Simulation summary

## clean (110) surface of GaP, recoil ejection of P from the surface, T = 0 K, cell area A = 1.25 nm², E_recoil = 11.29 eV, outward and ⊥ surface, P bound to 4 substrate Ga atoms, height −2.13 Å relative to the topmost atom, single trajectory
r²SCAN molecular dynamics results
force on phosphorus directed back towards the surface at 65.72 fs: 0.97 eV/Å
force on phosphorus directed back towards the surface at 77.92 fs: 1.93 eV/Å
force on phosphorus directed back towards the surface at 96.17 fs: 0.48 eV/Å
force on phosphorus directed back towards the surface at 115.81 fs: 0.16 eV/Å
force on phosphorus directed back towards the surface at 135.89 fs: 0.07 eV/Å